DFT results

At the DFT-LDA level, a nanosheet of 4H-stannic sulfide (P63mc) (1L) shows a cleavage energy Ecl of 0.17 J/m².
At the PET-OMat-S+D3(BJ) (machine-learned potential) level, a nanosheet of InBiSe3 (C2/m) (2-layer) shows a cleavage energy Ecl of 0.38 J/m².